{"formula": "Ti₆Nb₂CN", "sg": "Fm3̄m", "xc": "AM05", "remark": "doubtful: it includes the strain energy of another functional's geometry", "formation energy referenced to the Pm3̄m phases of Ti₃NbN and Ti₃NbC [meV atom⁻¹]": -7.975}